Simulation summary

| compound | space group | system | functional | remark | result |
|---|---|---|---|---|---|
| TaNb₂Se₆H₃ | Cm | - | DFT (LDA) | - | directionally averaged hole effective mass (harmonic mean) 1.048 mₑ |
| fluorite CaF₂ | - | +2% uniaxial strain along [110] | DFT-r2SCAN | - | E_strain 1.683 meV/atom; uniaxial stress σ (positive in tension) 2.006 GPa |
| InAlS3 | R3m | - | r2SCAN+D3(BJ) | - | V/N 21.8 Å^3/atom |
| Mo₂TiSi₃ (molybdenum titanium silicide) | Amm2 | +1.5% uniaxial strain along [010] | r2SCAN+SOC | - | average DOS within approximately ±0.2 eV of the Fermi level 0.144 states/eV per atom |
| ZrAuGa intermetallic | F4̄3m | -0.75% uniaxial strain along [001] | DFT-PBEsol | - | V/N 20.0 Å^3/atom |
| Hf2MoCu | P4/mmm | on the lattice of Hf2MoPt | DFT-PBEsol | - | in-plane ρλ product 8.610 10⁻¹⁶ Ω m²; ρλ along the c-axis 10.08 10⁻¹⁶ Ω m² |
| YSBr | Pmmn | - | rVV10+SOC | - | calculated lowest direct bandgap 2.674 eV |
| Li2HgSiSe3Te | Cm | - | DFT-PBEsol | - | transverse elastic wave velocity in the polycrystal 1.622 km s⁻¹; Debye temperature from elastic constants 185.5 K |
| Sc₂GeSnO₆ | R3 | - | DFT-r2SCAN | - | formation energy per atom -2.55 eV per atom |
| Li₆NO₅I | F4̄3m | - | vdW-DF2 | - | bulk modulus B_0 55 GPa |
| YScIn₂N₄ (yttrium scandium indium nitride) | P2/m | - | vdW-DF-C09 | - | calculated VBM–CBM gap 1.62 eV |
| MnPb₂ intermetallic | I4/mcm | - | DFT-r2SCAN | not the ground state | net magnetization 1.34 Bohr magnetons per atom |
| YCuOTe | P4/nmm | - | DFT-HSE06 | - | bulk modulus B_0 79 GPa |
| GeSe₂ | I4̄2d | - | DFT-r2SCAN | - | static dielectric constant ε_0 9.3 |
| Mg₅ZnO₆ (magnesium zinc oxide) | Amm2 | - | DFT-r2SCAN | - | V/N 11.0 Å^3/atom |
| Mg₃ZnO₄ (magnesium zinc oxide) | P4/nmm | -0.75% biaxial strain in the (001) plane | DFT-HSE06 | - | calculated VBM–CBM gap 4.46 eV |
| Y₂RuCo₃ intermetallic | R3̄m | - | PBEsol+SOC | - | calculated VBM–CBM gap 0.00 eV |
| ScLiS₂ (scandium lithium sulfide) | P3m1 | - | DFT-PBEsol | without LO-TO splitting | highest phonon wavenumber at q = 0 (without LO–TO splitting) 411 cm^-1 |
| SrCaRu2P2 | Imma | - | DFT (LDA) | doubtful: it includes the strain energy of another functional's geometry | formation energy per atom -0.87 eV per atom |
| Sn₅S₃Te₂ | C2/m | - | optB88-vdW | - | formation energy per atom -0.44 eV per atom |
| Rb₃KI₈ (rubidium potassium iodide) | Cm | - | DFT-PBEsol | - | calculated lowest direct bandgap 1.261 eV |
| KCuAl2Se4 | I-4 | - | DFT-PBEsol | - | calculated lowest direct bandgap 1.077 eV |
| SnCd₃SSe₃ | R3m | at 1.5 GPa | rev-vdW-DF2 | - | V/N 23.5 Å^3/atom |
| MgZn₃S₂Te₂ | Pm | - | DFT-r2SCAN | - | length of lattice vector a 6.676 Å; b-axis length 4.088 Å; c 7.249 Å; calculated density 4.530 g/cm3; ⟨d_NN⟩ 2.442 Å; interaxial angle β in the conventional cell 90.43 deg |
| TiW2Nb3C3 | R3 | - | MACE-MPA-0 (machine-learned potential) | - | V/N 13.3 Å^3/atom |
| SrGa₂H₆ (strontium gallium hydride) | R3m | on the lattice of RaGa2H6 | rVV10 | - | wavenumber of the lowest-lying optical phonon at the Brillouin zone centre (negative if imaginary) -469.5 cm^-1 |
| RbPtH₂ (rubidium platinum hydride) | Cmcm | - | DFT-PBEsol | - | bulk modulus B_0 21 GPa |
| La₂RuSe (lanthanum ruthenium selenide) | P4/mmm | - | MACE-MPA-0 (machine-learned potential) | - | shear modulus (VRH average) 23.53 GPa; VRH Young's modulus 63.07 GPa; single-crystal elastic constant C11 87.76 GPa; single-crystal elastic constant C12 70.56 GPa; single-crystal elastic constant C13 32.77 GPa; single-crystal elastic constant C33 146.4 GPa |
| NbNi₂Al₃ intermetallic | P4/mmm | - | r2SCAN-L | - | V/N 13.3 Å^3/atom |
| TmBi₂O₄Br | P4/mmm | +0.75% biaxial strain in the (001) plane | v2-sregTM | - | average DOS within approximately ±0.2 eV of the Fermi level 0.646 states/eV per atom; spin polarization near the Fermi level -100 %; maximum local spin moment 1.913 μ_B |
| YHfB₄ (yttrium hafnium boride) | P6/mmm | - | DFT (LDA) | - | average DOS within approximately ±0.2 eV of the Fermi level 0.221 states/eV per atom |
| InGaZnO₄ (indium gallium zinc oxide) | R3m | - | r2SCAN+D4 | - | V/N 11.6 Å^3/atom |